First-principles data

formula  system  functional  K off-centering distance d_off [Å]
periclase (MgO)  K incorporated on the Mg sublattice, net charge -1 e  DFT-r2SCAN  0.00
corundum (Al2O3)  K incorporated on the Al sublattice, q = -2, K displaced from the lattice site after relaxation  DFT-r2SCAN  0.51